Computed values

freestanding Hf0.5Zr0.5O2 membrane with (001) faces and 6 cation layers, derived from the polar oIII polymorph (Pca2_1), polar axis c, Hf and Zr in alternate planes, 1×2 cell, with 2 × (OH⁻ added on the positive face and H⁺ added on the negative face) per 53 Å² cell / HSE06 on r2SCAN+rVV10 geometries (remark: not checked against measurements; sensitive to the arrangement of H; the k-mesh can miss a band edge) / ionization energy I at the face with positive polarization charge 7.59 eV / IP on the negative side of the polarization 6.53 eV / electron affinity of the positive polar surface 2.43 eV / electron affinity of the negative polar surface 1.38 eV / calculated band gap (counting any surface states) 5.15 eV